HISS+SOC predicts that a (110)-cut slab of Cs2RbScF6 (approximately 13 Å thick, indexed in the ordered unit cell, with Cl on the outermost F sites) has an ionization energy of 7.25 eV.

mTASK predicts that the (1 0 0) surface plane of LaCoN3 in P-1 (film thickness 16.2 Å) has an ionization energy of 2.10 eV.

r2SCAN predicts that the (11-20) surface of RbK5As2 in P3m1 (14.4 Å film) has an ionization energy of 2.23 eV.

MS0 predicts that a nanosheet of GeI2 (germanium(II) iodide) in P63mc (2L) has an ionization energy of 5.95 eV.

HSE06 gives the (10-10) surface plane of FrRb2Br3 in P-3m1 (film thickness 8.6 Å) an ionization energy of 5.66 eV.

PBEsol predicts that the (1 0 0) surface plane of In4GaAs2Sb3 in Imm2 (film thickness 8.9 Å) has an ionization energy of 4.63 eV.

SCAN predicts that the (1 0 0) surface plane of K2HOBr in P21/m (film thickness 6.3 Å) has an ionization energy of 4.71 eV.

HSE06 gives the (10-11) surface plane of Tl2CrF6 in P-3m1 (film thickness 10.4 Å) an ionization energy of 8.39 eV.

HSE03 predicts that a nanosheet of BiSbTe3 in R3m (3L) (remark: doubtful) has an ionization energy of 5.09 eV.

BEEF-vdW predicts that the (10-10) surface plane of CdSnCl6 in R-3 (film thickness 9.0 Å) has an ionization energy of 7.75 eV.

HSE06 gives the (001) surface of Sc4O5 in I4/m (4.3 Å film) an ionization energy of 2.81 eV.

HISS gives the (100) surface of MgCu2GeSe4 in I-42m (5.7 Å film) an ionization energy of 6.52 eV.

LDA predicts that the (1 0 0) surface plane of SrBe2PAs in I4mm (film thickness 7.4 Å) (remark: doubtful: the cells may differ in a second way, such as a distortion that only some of them made, so their differences needn't come from the stated change) has an ionization energy of 4.57 eV.

r2SCAN gives the (1 0 0) surface plane of wurtzite-derived Mg2SbN3 (film thickness 10.3 Å) an ionization energy of 5.06 eV.

LDA gives the (0 1 0) surface plane of In2PAs in Cm (film thickness 4.2 Å) an ionization energy of 5.37 eV.

LDA gives a nanosheet of WMoS3Te in Cm (2L) (remark: doubtful) an ionization energy of 6.05 eV.

HSE06 predicts that the (1 0 0) surface plane of Hg4ZnSe2Te3 in Imm2 (film thickness 8.9 Å) has an ionization energy of 5.46 eV.

HISS+SOC gives the (10-11) surface of SrOs2O6 in P-31m (10.2 Å film) an ionization energy of 5.02 eV.

TASK predicts that the (11-20) surface of NaLuSe2 in R-3m (4.0 Å film) has an ionization energy of 5.89 eV.

PBEsol gives the (11-20) surface plane of LuTlS2 in R-3m (film thickness 7.7 Å) an ionization energy of 4.82 eV.

r2SCAN predicts that the (0 1 0) surface plane of CuInS2 (copper indium disulfide) in Pnma (film thickness 9.5 Å) has an ionization energy of 5.32 eV. Measurements on CuInS2 (I-42d) find an ionisation energy of 5.05 eV.

TASK gives the (100) surface of MgZn2S2Te in Imm2 (6.0 Å film) an ionization energy of 5.32 eV.

HSEsol gives a (11-20)-cut slab of FrLuSe2 (approximately 8 Å thick, indexed in the ordered unit cell, with Rb on the outermost Fr sites) an ionization energy of 4.91 eV.

PBEsol gives the (1 1 0) surface plane of YTaO4 (yttrium orthotantalate) in I41md (film thickness 9.8 Å) an ionization energy of 7.18 eV.